Calculated properties

* reaction Ru(C2H5)Cp(CO)2* → Ru(C2H5)(CO)2* + (Cp)* on Ru(0001) precovered with 3.8 NH per nm², 1.59 nm² cell: rev-vdW-DF2 (remark: DFT didn't follow the whole path) Ru-C bond length in the transition state (breaking bond) 2.19 Å, abs(ν_imag) at the TS, rigid slab 25 cm-1, Q_ads^TS (Bader, net) -1.15 e, ZPE(TS) − ZPE(reactant state) -0.09 eV
* reaction Ru(tmm)(CO)3* → Ru(CO)3* + tmm* on Al/Ru-terminated RuAl(110), tmm: trimethylenemethane: rev-vdW-DF2 (remark: DFT didn't follow the whole path) Ru-C bond length in the transition state (breaking bond) 2.21 Å, abs(ν_imag) at the TS, rigid slab 45 cm-1, Q_ads^TS (Bader, net) -1.89 e, ZPE(TS) − ZPE(reactant state) -0.09 eV